Simulation summary

Calculations on an In atom (with a share of the trapped electrons; neighbours O at 2.14, 2.19, 2.30, 2.31 and 2.33 Å; nearest metal Ga at 2.73 Å; 1.95 Å from the defect) at an O vacancy holding one H (charge -1; as H on metal; the missing O was bonded to 2 In and 1 Ga; nearest metals Ga at 1.6 Å, In at 1.9 Å, In at 2.4 Å, In at 3.1 Å and Ga at 3.1 Å) in a-In-Ga-O (cation ratio In:Ga = 2:1) with r²SCAN (remark: such values missed their lab check, which had only other elements; a learned potential made the glass; metals trap two of the electrons, and in HSE06 such forms are almost never as stable as charge +1) yield a quadrupole coupling C_Q of ¹¹⁵In of 253 MHz and a field-gradient asymmetry η of 0.26.
With LAK on r2SCAN geometries, we obtain for an In atom (bonded to 4 O at 2.04 to 2.07 Å) in amorphous In-Zn oxide (In:Zn = 2:1) (defect-free, quenched sample 3) (remark: such values missed their lab check, which had only other elements; a learned potential made the glass) a quadrupole coupling C_Q of ¹¹⁵In of 304 MHz.
With r²SCAN, we obtain for an In atom (neighbours O at 1.99, 2.05, 2.06 and 2.07 Å; nearest metal Zn at 3.15 Å; 2.17 Å from the defect) at an O vacancy (charge +2; the missing O was bonded to 4 In; nearest metals In at 2.0 Å, In at 2.2 Å, In at 2.3 Å, In at 2.3 Å and Ga at 3.4 Å) in amorphous In-Ga-Zn-O (In:Ga:Zn = 10:1:1) (remark: such values missed their lab check, which had only other elements; a learned potential made the glass) a quadrupole coupling C_Q of ¹¹⁵In of -284 MHz and a field-gradient asymmetry η of 0.65.
Calculations on an In atom (with a share of the trapped electrons; neighbours O at 2.14, 2.16, 2.27 and 2.35 Å; nearest metal Zn at 2.67 Å; 1.74 Å from the defect) at an O vacancy (charge 0; the missing O was bonded to 2 In and 1 Zn; nearest metals Zn at 1.6 Å, In at 1.7 Å, In at 1.8 Å, In at 3.3 Å and Zn at 3.6 Å) in a-In-Zn-O (cation ratio In:Zn = 1:2) with HSE06 on r2SCAN geometries (remark: such values missed their lab check, which had only other elements; a learned potential made the glass) yield a quadrupole coupling C_Q of ¹¹⁵In of -201 MHz and a field-gradient asymmetry η of 0.27.
Calculations on an In atom (bonded to 5 O; to 6 O without the defect; 2.20 Å from the defect) at an O vacancy (charge +2; the missing O was bonded to 3 In; nearest metals In at 2.1 Å, In at 2.2 Å, In at 2.4 Å, In at 2.8 Å and In at 3.3 Å) in In₂O₃ with an amorphous structure with LAK on r2SCAN geometries (remark: such values missed their lab check, which had only other elements; a learned potential made the glass) yield a quadrupole coupling C_Q of ¹¹⁵In of -87 MHz.
With HSE06 on r2SCAN geometries, we obtain for an In atom (bonded to 6 O; 3.28 Å from the defect) at interstitial H (charge -1; as a hydroxyl; nearest metals Ga at 2.4 Å, Ga at 2.5 Å, Ga at 2.7 Å, Ga at 2.8 Å and In at 3.2 Å) in amorphous In-Ga oxide (In:Ga = 1:2) (remark: such values missed their lab check, which had only other elements; a learned potential made the glass; it may ionize in a larger cell; metals trap two of the electrons, and in HSE06 such forms are almost never as stable as charge +1) a quadrupole coupling C_Q of ¹¹⁵In of -283 MHz.
With r²SCAN, we obtain for an In atom (bonded to 5 O and 1 H; to 6 O without the defect; 1.98 Å from the defect) at an O vacancy holding one H (charge +1; as H on metal; the missing O was bonded to 3 In; nearest metals In at 1.9 Å, In at 2.0 Å, In at 2.1 Å, In at 3.6 Å and In at 3.7 Å) in a-In-Zn-O (cation ratio In:Zn = 5:1) (remark: such values missed their lab check, which had only other elements; a learned potential made the glass) a quadrupole coupling C_Q of ¹¹⁵In of 202 MHz and a field-gradient asymmetry η of 0.09.
With LAK on r2SCAN geometries, we obtain for an In atom (bonded to 5 O; to 6 O without the defect; 2.10 Å from the defect) at an O vacancy (charge 0; the missing O was bonded to 3 In and 1 Zn; nearest metals In at 1.9 Å, Zn at 1.9 Å, In at 2.1 Å, In at 3.2 Å and Zn at 3.5 Å) in amorphous In-Ga-Zn-O (In:Ga:Zn = 3:2:1) (remark: such values missed their lab check, which had only other elements; a learned potential made the glass; it may ionize in a larger cell) a quadrupole coupling C_Q of ¹¹⁵In of 146 MHz.
Calculations on an In atom (bonded to 5 O at 2.05 to 2.57 Å) in amorphous In-Ga-Zn-O (In:Ga:Zn = 5:1:3) (defect-free, melt-quenched sample 5) with LAK on r2SCAN geometries (remark: such values missed their lab check, which had only other elements; a learned potential made the glass; the sign means little, as η is near 1) yield a quadrupole coupling C_Q of ¹¹⁵In of 326 MHz.
With HSE06 on r2SCAN geometries, we obtain for an In atom (bonded to 4 O; to 5 O without the defect; 2.29 Å from the defect) at interstitial H (charge -1; as a hydroxyl; nearest metals In at 2.3 Å, Zn at 2.3 Å, Zn at 2.6 Å, In at 2.7 Å and In at 2.8 Å) in amorphous In-Ga-Zn-O (In:Ga:Zn = 3:1:1) (remark: such values missed their lab check, which had only other elements; a learned potential made the glass; it may ionize in a larger cell; metals trap two of the electrons, and in HSE06 such forms are almost never as stable as charge +1) a quadrupole coupling C_Q of ¹¹⁵In of 412 MHz.
With r²SCAN, we obtain for an In atom (bonded to 6 O; 3.87 Å from the defect) at an O vacancy (charge +2; the missing O was bonded to 3 Ga; nearest metals Ga at 1.4 Å, Ga at 2.2 Å, Ga at 2.4 Å, Ga at 3.4 Å and Ga at 3.5 Å) in a-In-Ga-O (cation ratio In:Ga = 1:5) (remark: such values missed their lab check, which had only other elements; a learned potential made the glass; the structure isn't a minimum in HSE06; includes a lasting rearrangement of the glass) a quadrupole coupling C_Q of ¹¹⁵In of 186 MHz and a field-gradient asymmetry η of 0.47.
With HSE06 on r2SCAN geometries, we obtain for an In atom (bonded to 6 O; 3.06 Å from the defect) at interstitial H (charge -1; as H on metal; nearest metals In at 1.8 Å, In at 2.1 Å, In at 3.1 Å, Ga at 3.3 Å and Ga at 3.3 Å) in a-In-Ga-O (cation ratio In:Ga = 1:1) (remark: such values missed their lab check, which had only other elements; a learned potential made the glass; usually not the lowest form at this charge; includes a lasting rearrangement of the glass) a quadrupole coupling C_Q of ¹¹⁵In of -208 MHz.